First-principles data

ordered Hf0.5Zr0.5O2 (space group Pc), Si atom occupying a Hf lattice site neighboring an Al atom occupying a Hf lattice site, defect with net charge -1 in the polar orthorhombic polymorph, (001) planes occupied alternately by hafnium and zirconium | r2SCAN meta-GGA (remark: such values missed their lab check, which had only other elements) | initial-state Zr 3d core-level shift ΔEB with respect to the perfect crystal for the atom at 3.0 Å from the defect centre -0.01 eV | initial-state Zr 3d core-level shift ΔEB with respect to the perfect crystal for the atom at 4.3 Å from the defect centre -0.11 eV | initial-state Hf 4f core-level shift ΔEB with respect to the perfect crystal for the atom at 5.9 Å from the defect centre -0.45 eV
Si2N2O (disilicon dinitride oxide) (space group Cmc21), H in an interstitial position neighboring an O-site vacancy, net charge +1 e | r2SCAN meta-GGA (remark: such values missed their lab check; the H fills the vacancy; the frozen core may make Si's shifts 10 to 20% too large) | ΔEB(Si 2p) relative to the perfect crystal (initial state, mean of 2 atoms 1.7 Å from the defect centre) 1.18 eV | ΔEB(Si 2p) relative to the perfect crystal (initial state, mean of 2 atoms 3.4 Å from the defect centre) 0.68 eV | initial-state Si 2p core-level shift ΔEB with respect to the perfect crystal for the atom at 3.6 Å from the defect centre 0.66 eV